First-principles data

r2SCAN+rVV10 run on ErK2PrSe4 (P2/m) (remark: 4f levels left out) finished: energy above the convex hull = 10 meV/atom, volumetric mass density = 4.95 g/cm³